Ca2AuO2Br (R-3m, no. 166); PBEsol (remark: without LO-TO splitting); highest-frequency Γ mode without LO–TO splitting 600 cm⁻¹
RbLaSiC4N8 (I-4, no. 82), neutral interstitial rubidium, periodic cell with 30 atoms; HSE06; calculated largest E_g near the Fermi energy 5.089 eV; calculated ε(lowest unoccupied) − ε(highest occupied) 0.000 eV
MgBrAt (C2/m, no. 12), free-standing 2D crystal, 1-layer; HSE06+D3; mean nearest-neighbour distance 2.776 Å; thickness t measured between outermost atomic centres 3.607 Å; cell length a 4.085 Å; cell parameter along the b axis 6.972 Å
MgSc2SnO6 (P-3m1, no. 164), (10-10) surface plane, t_film = 5.8 Å; HSEsol; calculated lowest direct band-gap energy E_dir 2.864 eV
CoTl2GeO6 (R3), Sn substituting for Tl (site 2 of 2), 1 in 8; PBEsol; substitution energy E_sub -2.06 eV
Y4BiAsTe2 (P2/m), neutral Bi vacancy, 32-atom cell; PBEsol; DOS within ~0.4 eV of E_F 0.448 states/eV per atom
Rb4IrO4 (C2/m, no. 12), neutral rubidium monovacancy (6-fold site), periodic cell with 36 atoms; HSE06; calculated largest E_g near the Fermi energy 1.627 eV; calculated ε(lowest unoccupied) − ε(highest occupied) 0.000 eV; total magnetization of the cell 11 μ_B; maximum atom-resolved spin moment 1.434 μ_B
Ti2Ga (I4/mmm), Al substituting for Ga, 1 in 9; HSE06; DOS within ~0.4 eV of E_F 0.430 states/eV per atom
PbVO3Cl (Pnma, no. 62), (0 0 1) surface plane, t_film = 3.6 Å; r2SCAN+rVV10; E_vac − E_CBM 4.86 eV
MnNi2Al3 (P4/mmm, no. 123), (1 1 0) surface plane, t_film = 4.0 Å; HSE12; magnetic moment 0.62 μB per atom
Hf2SSe3 (P21/m, no. 11); HSE06+D3(BJ) (remark: doubtful); average electron effective mass 0.51 m_e
LaInO3 (P63/mmc); evGW@r2SCAN; calculated largest E_g near the Fermi energy 4.065 eV; calculated ε(lowest unoccupied) − ε(highest occupied) 4.065 eV